Computed values

- bare NiAl(110), surface Ni atom (bonded to 6 Al and 4 Ni, and to C and S of the adsorbate; 0.1 Å below the adsorbate-free surface's top heavy atom) beside intact adsorbed COS, coverage 1.08 per nm²: PBEsol ΔSCF on r2SCAN+rVV10 geometries (remark: its lab check passed, but had no case like this; at best metastable, as a reacted form is lower) Ni 2p3/2 core-level binding energy (CLBE, Fermi-level reference, aligned to one measured peak) 852.60 eV, Ni 2p3/2 BE shift from the substrate signal -0.27 eV
- amorphous form of InGaZnO4, Zn atom (bonded to 4 O; 2.99 Å from the defect) at interstitial H (charge +1; as a hydroxyl; nearest metals Zn at 2.4 Å, Zn at 2.5 Å, Zn at 2.5 Å, In at 2.7 Å and Ga at 2.9 Å): r2SCAN (remark: such values missed their lab check; a learned potential made the glass) ⁶⁷Zn C_Q 25.1 MHz, EFG asymmetry parameter η 0.70